Computed values

Formula & Symmetry & Theory & Result \\
\hline
Al$_2$SbSe$_4$ & P4/nnc & r2SCAN+rVV10 & effective mass of electrons in the (001) plane 1.2 m_e; c-axis electron effective mass 2.9 m_e \\
LuYO$_3$ & P6$_3$/mmc & r2SCAN with spin–orbit coupling & valence-band spin splitting 0.00 meV; VB spin-splitting coefficient α 0.00 eV Å; spin-splitting energy ΔE (CB) 0.00 meV; CB spin-splitting coefficient α 0.00 eV Å \\
FeAs$_2$O$_4$ & P4$_2$/mbc & r2SCAN+U & density of states effective mass for electrons 1.0 m_e; effective density of states at the conduction band edge at room temperature 2.6e+19 per cm³; energy separation to the next conduction band of the same spin 0.16 eV; effective hole mass 44 m_e; DOS effective mass m*$_{DOS}$ (holes) 23 m_e; valence band effective density of states N$_v$ at room temperature 2.7e+21 per cm³ \\
WN & Cm & r2SCAN & average QTAIM charge of W 1.47 e; average QTAIM charge of N -1.47 e \\